First-principles data

We ran optPBE-vdW on paramontroseite vanadium dioxide ((001) plane strained biaxially by +1%) and found that its D(E) averaged from about 0.4 eV below to about 0.4 eV above E_F is 0.558 states/eV per atom, its spin polarization around the Fermi energy is 92.95 %, its maximum local spin moment is 1.043 μB, its total energy per atom referenced to zero strain is 1.165 meV per atom and its ⟨σ_∥⟩ (tension positive) is 2.023 GPa.
We ran DFT-r2SCAN on As2IrMnSr (space group F222, orthorhombic) and found that its D(E) averaged from about 0.4 eV below to about 0.4 eV above E_F is 0.446 states/eV per atom, its Voigt–Reuss–Hill shear modulus is 25.51 GPa, its E_VRH is 68.47 GPa, its highest Γ-point phonon frequency of the simulation cell is 255.8 1/cm, its maximum local spin moment is 3.588 μB and its Poisson's ratio ν_H in the Hill approximation is 0.342.